Simulation summary

NbV<sub>3</sub>O<sub>8</sub> [Amm2]
functional: r²SCAN+U
density: 4.92 g/cc
E<sub>hull</sub> (compound itself excluded from the hull): 7 meV per atom

ordered Hf<sub>0.5</sub>Zr<sub>0.5</sub>S<sub>3</sub> [Pm]
functional: r²SCAN+rVV10
density: 4.64 g/cc
E<sub>hull</sub> (compound itself excluded from the hull): 0 meV per atom
cohesive energy E<sub>c</sub>: 5.31 eV atom⁻¹

LuAgS<sub>2</sub> [I4<sub>1</sub>/amd]
functional: r²SCAN+rVV10
density: 6.99 g/cc
E<sub>hull</sub> (compound itself excluded from the hull): 19 meV per atom
cohesive energy E<sub>c</sub>: 4.98 eV atom⁻¹

Li<sub>2</sub>SrPbO<sub>4</sub> [I-42m]
functional: DFT-r2SCAN
density: 5.88 g/cc
E<sub>hull</sub> (compound itself excluded from the hull): 27 meV per atom
cohesive energy E<sub>c</sub>: 4.34 eV atom⁻¹

MgIn<sub>2</sub>GeN<sub>4</sub> [Pc]
functional: DFT-r2SCAN
density: 5.87 g/cc
E<sub>hull</sub> (compound itself excluded from the hull): 12 meV per atom
cohesive energy E<sub>c</sub>: 4.10 eV atom⁻¹

Ag<sub>2</sub>BeSiS<sub>4</sub> [Pc]
functional: r²SCAN+rVV10
density: 4.17 g/cc
E<sub>hull</sub> (compound itself excluded from the hull): 7 meV per atom
cohesive energy E<sub>c</sub>: 4.07 eV atom⁻¹

Y3SnSe2 [C2/c]
functional: DFT-r2SCAN
density: 5.74 g/cc
E<sub>hull</sub> (compound itself excluded from the hull): -3 meV per atom
cohesive energy E<sub>c</sub>: 5.13 eV atom⁻¹
density of states at the Fermi level: 0.28 per eV per atom

CdZn<sub>2</sub>Se<sub>2</sub>S [Cmc2<sub>1</sub>]
functional: r²SCAN+rVV10
density: 5.17 g/cc
E<sub>hull</sub> (compound itself excluded from the hull): 19 meV per atom
cohesive energy E<sub>c</sub>: 3.02 eV atom⁻¹

Cu<sub>2</sub>CdSnTe<sub>3</sub>Se [Cm]
functional: DFT-r2SCAN
density: 5.93 g/cc
E<sub>hull</sub> (compound itself excluded from the hull): 23 meV per atom
cohesive energy E<sub>c</sub>: 2.99 eV atom⁻¹

palladium selenite [P2<sub>1</sub>/m]
functional: optB86b-vdW
density: 5.14 g/cc
E<sub>hull</sub> (compound itself excluded from the hull): 4 meV per atom

AgCuI2 [I-42d]
functional: DFT-r2SCAN
density: 5.67 g/cc
E<sub>hull</sub> (compound itself excluded from the hull): 16 meV per atom
cohesive energy E<sub>c</sub>: 2.57 eV atom⁻¹

Mn<sub>2</sub>Co<sub>3</sub>Si [P-3m1]
functional: DFT-r2SCAN
density: 7.87 g/cc
E<sub>hull</sub> (compound itself excluded from the hull): 24 meV per atom
cohesive energy E<sub>c</sub>: 4.58 eV atom⁻¹
density of states at the Fermi level: 0.24 per eV per atom

La<sub>5</sub>RuPb<sub>3</sub> [P6<sub>3</sub>/mcm]
functional: DFT-r2SCAN
density: 8.03 g/cc
E<sub>hull</sub> (compound itself excluded from the hull): 52 meV per atom
cohesive energy E<sub>c</sub>: 4.50 eV atom⁻¹
density of states at the Fermi level: 0.79 per eV per atom

Sb<sub>2</sub>SeS<sub>2</sub> [Pnma]
functional: r²SCAN+rVV10
density: 4.57 g/cc
E<sub>hull</sub> (compound itself excluded from the hull): 89 meV per atom
cohesive energy E<sub>c</sub>: 3.11 eV atom⁻¹

ThTaGe<sub>2</sub> [Pnma]
functional: r²SCAN+rVV10
density: 11.08 g/cc
E<sub>hull</sub> (compound itself excluded from the hull): 133 meV per atom
cohesive energy E<sub>c</sub>: 6.24 eV atom⁻¹
density of states at the Fermi level: 0.56 per eV per atom

SrAs<sub>2</sub>O<sub>6</sub> [P-31m]
functional: DFT-r2SCAN
density: 4.93 g/cc
E<sub>hull</sub> (compound itself excluded from the hull): -93 meV per atom
cohesive energy E<sub>c</sub>: 4.66 eV atom⁻¹

Sc<sub>2</sub>BC<sub>2</sub> [I4/mmm]
functional: optB86b-vdW
density: 3.54 g/cc
E<sub>hull</sub> (compound itself excluded from the hull): -13 meV per atom
density of states at the Fermi level: 0.37 per eV per atom

Ca<sub>7</sub>MgTi<sub>16</sub>O<sub>40</sub> [Fmm2]
functional: r²SCANh
density: 3.51 g/cc
E<sub>hull</sub> (compound itself excluded from the hull): 43 meV per atom

ZrCrSi [Pnma], no spin
functional: DFT-r2SCAN
density: 6.14 g/cc
cohesive energy E<sub>c</sub>: 5.15 eV atom⁻¹
density of states at the Fermi level: 0.506 per eV per atom

CdGaSbS [R3m]
functional: r²SCAN+rVV10
density: 5.21 g/cc
E<sub>hull</sub> (compound itself excluded from the hull): 14 meV per atom
cohesive energy E<sub>c</sub>: 3.04 eV atom⁻¹

Zn<sub>2</sub>C [Pn-3m], treated as non-magnetic
functional: DFT-r2SCAN
density: 5.38 g/cc
cohesive energy E<sub>c</sub>: 2.96 eV atom⁻¹

Fe2Ni9Cu [P4/mmm]
functional: DFT-r2SCAN
density: 9.04 g/cc
E<sub>hull</sub> (compound itself excluded from the hull): 14 meV per atom
cohesive energy E<sub>c</sub>: 4.65 eV atom⁻¹
density of states at the Fermi level: 0.64 per eV per atom

TmCuS<sub>2</sub> [Pnma]
functional: DFT-r2SCAN
density: 6.17 g/cc
E<sub>hull</sub> (compound itself excluded from the hull): -16 meV per atom

Nb<sub>2</sub>Cr<sub>4</sub>Si<sub>5</sub> [Ibam]
functional: DFT-r2SCAN
density: 6.15 g/cc
E<sub>hull</sub> (compound itself excluded from the hull): -14 meV per atom
cohesive energy E<sub>c</sub>: 4.97 eV atom⁻¹
density of states at the Fermi level: 0.53 per eV per atom